First-principles data

Crystal	Space group	System	Theory	Computed electronic gap between occupied and empty levels [eV]
HfZr2S6	P-3m1, No. 164	neutral interstitial hydrogen (H_{i}), 36-atom cell	DFT (PBEsol)	0.000